Calculated properties

[DFT-PBEsol] Pt₂NiCu₂Al₇ (space group #8), gold substituting for copper (Au_Cu) (next to 8 Al), 12.5% Au: average of the 8 shortest interatomic distances from the doping site = 2.609 angstrom, ΔV_atom/V_atom = 1.017 %
[DFT-r2SCAN] Ca₃Ir₂Si₄ (space group #12), tantalum substituting for calcium (Ta_Ca) (8-fold site), 1 in 9: average of the 8 shortest interatomic distances from the doping site = 2.748 angstrom, ΔV_atom/V_atom = -1.161 %
[DFT-PBEsol] super-Cmcm InSb, nickel substituting for indium (Ni_In) (site 1 of 2), 1 in 12 (remark: doubtful: the cells may differ in a second way, such as a distortion that only some of them made, so their differences needn't come from the stated change): average of the 8 shortest interatomic distances from the doping site = 2.876 angstrom, ΔV_atom/V_atom = -1.601 %